First-principles data

## methylated amorphous SiO2 (a model of SiOCH), with 2.8 Si-CH3 and 1.4 OH per nm², reaction O-H* + MoO2Cl2 → O-MoO2Cl* + HCl at a full inhibitor layer of bis(dimethylamino)dimethylsilane (bound by SiMe2(NMe2)2 + H* → SiC4H12N* + C2H7N; 0.7 per nm²), 1.45 nm² cell, gas at 10 Pa
transition-state theory on r2SCAN+rVV10 results
remark: not checked against measurements; one patch of a glass that a learned potential made; the slab may have a lower form; with estimated vibrations
log10 of the net rate per site in s⁻¹ at 250 °C, ignoring competing reactions: -5.9
log10 of the net rate per site in s⁻¹ at 400 °C, ignoring competing reactions: -4.6
log10 of the net rate per site in s⁻¹ at 550 °C, ignoring competing reactions: -3.8